Calculated properties

HgSnSe (space group #160)
functional: GGA-PBEsol
cell parameter a: 3.729 Å
c-axis length: 25.19 Å
mass density: 6.542 g/cm³
mean nearest-neighbour (NN) spacing: 2.864 Å